DFT results

With PBE, we obtain for tin substituting for silicon in MnP-type nickel monosilicide in Pnma, #62 (1 in every 16 substituted) an average distance from the dopant site to its 8 nearest neighbors of 2.589 Å and a volume change per atom of 2.610 %.